First-principles data

v2-sregTM predicts that a neutral vacant scandium site (3-fold site) in N2 Sc3 (P-3m1) (35-atom cell) has an average DOS within approximately ±0.4 eV of the Fermi level of 0.392 states/eV per atom. DFT-PBEsol gives B1 C3 Co8 (C2/m) (remark: doubtful: it relaxed to a cell whose proportions differ from the given one's by over 8%) an average DOS within approximately ±0.4 eV of the Fermi level of 1.093 states/eV per atom, a spin polarisation of the electronic states near the Fermi level of -7.27 %, a G_Hill of 104.0 GPa, an aggregate Young's modulus Y (VRH) of 277.6 GPa, a highest phonon frequency at q = 0 for the cell used in the calculation of 782.3 cm-1 and a maximum local spin moment of 0.092 Bohr magnetons. r2SCAN+rVV10 gives nickel on the aluminum site in Al1 Mo1 V6 (Amm2) (1 in 4) an average DOS within approximately ±0.4 eV of the Fermi level of 1.070 states/eV per atom. DFT-HSE06 gives iron on the chromium site in Cr1 Ti1 (P6_3/mmc) (1 in 18) (remark: doubtful: the cells may differ in a second way, such as a distortion that only some of them made, so their differences needn't come from the stated change) an average DOS within approximately ±0.4 eV of the Fermi level of 0.781 states/eV per atom. TM gives silver on the nickel site (site 1 of 4) in Fe6 Ni4 Pd1 Pt1 (P4mm) (25% Ag) an average DOS within approximately ±0.4 eV of the Fermi level of 0.736 states/eV per atom, a spin polarisation of the electronic states near the Fermi level of -53.84 %, a total magnetic moment per cell of 19.29 Bohr magnetons and a maximum local spin moment of 2.843 Bohr magnetons. SOGGA11 gives phosphorus on the boron site in CrB-type NbB (1 in 14) an average DOS within approximately ±0.4 eV of the Fermi level of 0.294 states/eV per atom. DFT-HSE06 predicts that Sb substituting for Ge in Ti3Ge (Pm-3n) (1 in 8) has an average DOS within approximately ±0.4 eV of the Fermi level of 1.013 states/eV per atom. PBEsol+SOC predicts that Mg4RhCu3 (P4/mmm) has an average DOS within approximately ±0.4 eV of the Fermi level of 0.397 states/eV per atom. DFT (LDA) gives Pt1 Se8 Sn2 Ta1 (Pm) an average DOS within approximately ±0.4 eV of the Fermi level of 0.267 states/eV per atom. AM05 gives Ca2 Cu1 O3 (Immm) an average DOS within approximately ±0.4 eV of the Fermi level of 0.126 states/eV per atom. optB88-vdW gives Ge3 La1 Ti1 (P6_3/mmc) an average DOS within approximately ±0.4 eV of the Fermi level of 0.343 states/eV per atom. DFT-HSE06 gives neutral interstitial palladium in In2 Pd1 Sn4 Sr2 (I4/mmm) (36-atom cell) an average DOS within approximately ±0.4 eV of the Fermi level of 0.411 states/eV per atom. DFT-r2SCAN gives Cu4 Fe1 S4 (I-42m) an average DOS within approximately ±0.4 eV of the Fermi level of 0.356 states/eV per atom, a spin polarisation of the electronic states near the Fermi level of 60.96 % and a maximum local spin moment of 3.262 Bohr magnetons. DFT-r2SCAN predicts that Ga substituting for Zn in BaNi3Zn2 (P6/mmm) (8.33% Ga) has an average DOS within approximately ±0.4 eV of the Fermi level of 0.472 states/eV per atom. DFT-PBEsol gives Cr substituting for V in TaVSi2As2 (P4mm) (1 in 4) an average DOS within approximately ±0.4 eV of the Fermi level of 0.338 states/eV per atom, a spin polarisation of the electronic states near the Fermi level of 9.79 %, a total magnetic moment per cell of 0.632 Bohr magnetons and a maximum local spin moment of 0.656 Bohr magnetons. DFT-r2SCAN predicts that a neutral vacant lanthanum site in Co2 La2 Si1 (R-3m) (35-atom cell) has an average DOS within approximately ±0.4 eV of the Fermi level of 0.983 states/eV per atom. HSE12 gives L12-ordered CoPt3 an average DOS within approximately ±0.4 eV of the Fermi level of 0.471 states/eV per atom, a spin polarisation of the electronic states near the Fermi level of 1.88 % and a maximum local spin moment of 2.512 Bohr magnetons. In experiments on it, the ordered moment is 1.64 μB (Cu3Au type, for Co, atomically ordered). DFT-PBEsol predicts that a neutral iron antisite on the aluminum site in Al2 Fe1 Zr6 (P-62m) (27-atom cell) has an average DOS within approximately ±0.4 eV of the Fermi level of 1.105 states/eV per atom. r2SCAN+SOC gives a neutral vacant niobium site (next to 8 Nb) in Nb5 W1 (Cmmm) (24-atom cell) an average DOS within approximately ±0.4 eV of the Fermi level of 1.137 states/eV per atom. DFT-HSE06 gives a neutral vacant palladium site (8-fold site) in Ag1 Cu2 Pd3 (P4/mmm) (24-atom cell) (remark: doubtful) an average DOS within approximately ±0.4 eV of the Fermi level of 0.314 states/eV per atom. r2SCAN+SOC predicts that a neutral niobium antisite on the tantalum site (site 1 of 2) in C8 Nb1 Ta3 Ti4 (P-1) (32-atom cell) has an average DOS within approximately ±0.4 eV of the Fermi level of 0.291 states/eV per atom. TPSS predicts that Br1 Nb2 Pt2 S7 (P3m1) (middle pair) (remark: doubtful: the average over energy may be far from the value at the Fermi level itself, and can even change the other way) has an average DOS within approximately ±0.4 eV of the Fermi level of 0.399 states/eV per atom. DFT-PBEsol predicts that arsenic on the antimony site in Ca1 Pt1 Sb1 (Pnma) (25% As) has an average DOS within approximately ±0.4 eV of the Fermi level of 0.400 states/eV per atom. optB86b-vdW gives lead on the tantalum site (site 2 of 5) in Nb1 Ta11 (Cmmm) (9.09% Pb) an average DOS within approximately ±0.4 eV of the Fermi level of 0.970 states/eV per atom.